Simulation summary

InCr₄CoSe₈ in I4̄m2, no. 119, As atom occupying a Se lattice site (As(Se)) (next to 3 Cr and 1 In), 1/16 substitution / HSE06 hybrid DFT / substitution energy: 0.62 eV
SrZrCu10 in Pmmm, neutral Cu vacancy (site 4 of 5), 24-atom cell / GGA-PBEsol / electronic DOS in a window of about ±0.4 eV centered on the Fermi energy: 0.563 states/eV per atom
CaLa2Se4 in P2/m, Bi substituting for Ca, 1 in 4 / HSE06 hybrid DFT (remark: doubtful) / theoretical max. energy gap near EF: 2.030 eV / total spin moment per cell: 0.000 μB / largest on-site spin moment: 0.004 μB
KPbP in P6₃mc, no. 186 / GGA-PBEsol / mean atomic volume: 30.6 Å³/atom
Ti₃Ni₅(110) slab in P4/mmm, no. 123, t_film = 8.7 Å / GGA-PBEsol / workfunction: 4.37 eV
Ca₂Pd₆Si(0001) slab in R3̄m, no. 166, t_film = 20.2 Å / HSE06 hybrid DFT (remark: doubtful: it includes the strain energy of another functional's geometry) / surface energy per unit area: 1.21 J m⁻²
niobium(101̄0) slab in P6₃/mmc, no. 194, t_film = 9.4 Å / vdW-DF3-opt1 (remark: doubtful: it includes the strain energy of another functional's geometry) / surface energy per unit area: 2.33 J m⁻²; vs experiment: Nb (Im-3m): mean surface energy 2.1 J/m² (high temperature, near melting point)
SrMgZnGa₂ in I4̄m2, no. 119, Al atom occupying a Ga lattice site (Al(Ga)), doped with 25% aluminum / HSE06 hybrid DFT / electronic DOS in a window of about ±0.4 eV centered on the Fermi energy: 0.374 states/eV per atom
InAl₅(110) slab in P4/mmm, no. 123, t_film = 4.2 Å / HSE06 hybrid DFT / theoretical VBM–CBM gap: 0.00 eV
Mn₃Al₉Si in P6₃/mmc, no. 194, Ga atom occupying an Al lattice site (Ga(Al)) (13-fold site), 1/18 substitution / DFT-LDA (remark: doubtful: it includes the strain energy of another functional's geometry) / substitution energy: 0.31 eV
Pb₃S₂Br₂, (001)-oriented film, ~8 Å thick, indexed on the ordered crystal's axes, outermost Br replaced by Cl / MS-B86bl / E_vac − E_VBM: 5.35 eV
LaH₂I in R3̄m, no. 166, two-dimensional (2D) nanosheet, 1-layer slab / HSE06+D3 / E_vac − E_VBM: 6.50 eV
Ba₃Mg₄La(110) slab in P4/mmm, no. 123, t_film = 8.8 Å / GGA-PBEsol / surface energy per unit area: 0.56 J m⁻²
CdHgTe₂, two-dimensional (2D) nanosheet / r2SCAN meta-GGA / lattice constant a: 6.425 angstrom / height difference Δz between the highest and lowest atoms: 3.783 angstrom
Sc₂RuZn₄ in P4/nmm, no. 129, Zr atom occupying a Sc lattice site (Zr(Sc)) (10-fold site), 1/8 substitution / r2SCAN meta-GGA / substitution energy: 0.31 eV
Ca₃Mg₆Sb₂PAs₃ in P31m, no. 157 / GW (G₀W₀@HSE06) / theoretical VBM–CBM gap: 2.03 eV